Compound & System & Method & Remark & Elastic constant C44 [GPa] & Elastic constant C55 [GPa] & Elastic constant C66 [GPa] \\
\hline
ZrO2:Sc (Pca2₁, 12.5% cation-site substitution, 3.12% of O sites vacant for charge balance) & (001) film at 0% biaxial strain, one quasi-random Zr28Sc4O62 cell, single domain, axis 1 the long one and 3 along the polarization as counted from fluorite & GGA-PBEsol & not checked against measurements & 60 & 56 & 81 \\
polar orthorhombic (Pca21) HfO2 with Mg on 6.25% of the cation sites and Mo on 6.25% of the cation sites & stress-free, one quasi-random Hf28Mg2Mo2O64 cell, single domain, axis 1 the long one and 3 along the polarization as counted from fluorite & r²SCAN+rVV10 & not checked against measurements & 89 & 86 & 124 \\